Computed values

compound & theory & remark & relative energy E$_{rel}$ (reference: C2/m structure) [meV atom⁻¹] \\
\hline
L12 titanium trialuminide & PBE & doubtful: it includes the strain energy of another functional's geometry & -215.3 \\
ilmenite cadmium metastannate & SevenNet-l3i5 (machine-learned potential) & - & -83.02 \\